First-principles data

asymmetric Σ3 (110)/(114) grain boundary with a [1-10] tilt axis in bcc W by DFT (r2SCAN) -> shortest W-W distance 2.51 Å